Computed values

the reaction (CH3)3CNH2* → CH3C(CH3)CH3* + NH2* on Hf/N-terminated HfN(100) by r2SCAN+rVV10//rev-vdW-DF2 (remark: not checked against measurements) → reaction energy (each species adsorbed separately) -1.10 eV
amorphous Ta2O5 surface at a coverage of 4.7 OH per nm², O atom (in C4H13N2OTi; bonded to H and Ti; donating an H bond to O) of the adsorbed product of the step O-Ti(NMe2)3* + H2O → O-Ti(NMe2)2(OH)* + HNMe2 (earlier: Ti(NMe2)4 binds at O-H and loses NMe2 as HNMe2), 0.79 nm⁻² coverage by r2SCAN ΔSCF on r2SCAN+rVV10 geometries (remark: not checked against measurements; one small patch, and a learned potential made the glass; the surface is metastable, as it has a lower form; the product may have lower forms) → core-level O 1s binding-energy shift (relative to O bonded to 2 H in gaseous H2O) -4.21 eV, initial-state part of the O 1s shift (relative to O bonded to 2 H in gaseous H2O) -0.44 eV, final-state (screening) part of the O 1s shift (relative to O bonded to 2 H in gaseous H2O) -3.77 eV
a shorted capacitor of polar (Pca21) ZrO2 (001) between W(110) electrodes, 8 cation planes thick, bcc W strained to fit the film, abrupt single-domain model, polarization counted from cubic fluorite, with 1 O removed for each outermost cation at its top interface, at the top electrode by spin-polarized r2SCAN+rVV10 on geometries relaxed without spin (remark: the same calculation in r2SCAN+rVV10 missed its lab check; includes any change in the interface's bonding) → change in the electron barrier on polarization switching (pointing away from the electrode minus toward it) 0.79 eV
zircon-type HfSiO4, copper atom occupying a hafnium lattice site (Cu_Hf), charge -2, spin 1/2, about C2v symmetry, nucleus: O with 1 Si at 1.63 Å and 2 Hf at 2.11 to 2.30 Å, 4.49 Å from the atom with the most spin, mean of 2 alike by r2SCAN on HSE06 geometries (remark: in a test radical the isotropic part was over 25% off the all-electron value) → isotropic ¹⁷O hyperfine coupling a -3.12 MHz, axial ¹⁷O hyperfine coupling b (A∥ = a + 2b) -1.21 MHz
the reaction MoO2F2* → MoO2F* + F* on Mo(110) precovered with 10.7 NH per nm², 1.12 nm² cell by harmonic transition-state theory on RPBE//rev-vdW-DF2 (remark: the barrier may be too high, as the path starts above the reactants' lowest state; the layer rearranges into a higher form than its reference, and a lower one may exist; may be too fast, as any rise to the separated fragments isn't counted) → log10 of the reaction probability per collision from the gas (300 °C, if the layer doesn't block it) -6.1
rearranged amorphous InGaZnO4 with OH, recoil ejection of In from the surface, kick along the outward normal to the In atom, which has 6 In-O bonds to the surface and lies 2.19 Å below the highest atom, 1.16 nm² cell at 0 K, one trajectory after a recoil of 10.3 eV, the departing fragment being the kicked atoms with any ligands that hung on them, less any that have broken away by r2SCAN molecular dynamics (remark: may be off, as the trajectory didn't conserve energy well; a learned potential made the glass) → force pulling the departing fragment back (at 181.18 fs) -1.07 eV/Å, force pulling the departing fragment back (at 238.18 fs) -0.80 eV/Å, force pulling the departing fragment back (at 289.18 fs) 0.68 eV/Å
Ru [P63/mmc, #194], random substitution of ruthenium by antimony, 12.0 for every 100 atomic sites of the perfect crystal by r2SCAN on PBEsol geometries → rough share of the projected density of states at the Fermi level (on Ru) 98 %, rough share of the projected density of states at the Fermi level (on Sb) 2 %
CoSi2 [Fm-3m, #225], V_Si–B complex, B with 4 Co and 3 Si neighbors by DFT-r2SCAN (remark: not checked against measurements; the lowest interstitial has a host atom off its site, which may take a high barrier to reach; in the undisturbed crystal it would dissolve less, bind to vacancies much more strongly and perhaps move faster) → binding energy of interstitial B to the vacancy (positive if they attract, without zero-point energy) 1.31 eV, binding energy of interstitial B to the vacancy (positive if they attract, with zero-point energy) 1.31 eV
oxygen vacancy in amorphous indium–gallium–zinc oxide (In:Ga:Zn atomic ratio 5:1:6), 162-atom model no. 2 by HSE06 + transition-state theory with r2SCAN prefactors (remark: a learned potential made the glass; not checked against measurements; corrected for the glass's own relaxation) → log10 of the diffusivity's Arrhenius prefactor in cm²/s (charge +2, 100 to 400 °C) -0.1
uncoated RuO2(110) substrate, ordered monolayer of the amine C6H7N (R-NH2 → RNH2*, R = phenyl), 5.1 molecules/nm², 2 per cell by rev-vdW-DF2 (remark: not checked against measurements; r2SCAN+rVV10's magnetism here may be an artefact) → work function of the uncoated surface 5.68 eV
gaseous Ru(vtms)(CO)3, name: tricarbonyl(vinyltrimethylsilane)ruthenium by binary-encounter-Bethe (BEB) theory on G0W0 levels//ωB97X-D3(BJ) (remark: not checked against measurements) → electron-impact ionization rate coefficient (Maxwellian electrons, kT = 2 eV) 1.2e-15 m³/s, electron-impact ionization rate coefficient (Maxwellian electrons, kT = 3 eV) 8.1e-15 m³/s, electron-impact ionization rate coefficient (Maxwellian electrons, kT = 5 eV) 4.7e-14 m³/s, electron-impact ionization rate coefficient (Maxwellian electrons, kT = 10 eV) 2.4e-13 m³/s
bond-breaking step H2O2* → OOH* + hydrogen adatom on rhodium (111) with a preadsorbed CO density of 9.9 nm⁻², 1.01 nm² of surface per periodic cell by optB88-vdW//rev-vdW-DF2 (remark: not checked against measurements; an adsorbed state may be short-lived) → reaction energy (each species adsorbed separately) 0.40 eV